Computed values

Within r2SCAN+rVV10, an O atom (in C10H14CuO4; bonded to C, and to 2 Mo of the surface; O-C 1.32 Å, O-surface Mo 2.17 to 2.22 Å) of the adsorbed product of the step Cu(acac)2 → Cu(acac)* + acac* on adsorbate-free Mo (110) facet (adsorbed at an areal density of 0.89/nm²) (remark: the product may have lower forms) is found to have a height along the surface normal, measured from the adsorbate-free slab's topmost heavy atom of 1.8 Å.
Within r2SCAN+rVV10, an N atom (in C8H24N4Ta; bonded to 2 C and Ta, and to Ru of the surface; N-C 1.46 to 1.47 Å, N-Ta 2.08 Å, N-surface Ru 2.25 Å) of reacted Ta(NMe2)5 (split into C8H24N4Ta (on Ru) and C2H6N (on Ru)) on adsorbate-free Ru (0001) facet (adsorbed at an areal density of 0.99/nm²) (remark: other products may be lower) is found to have a height along the surface normal, measured from the adsorbate-free slab's topmost heavy atom of 2.4 Å.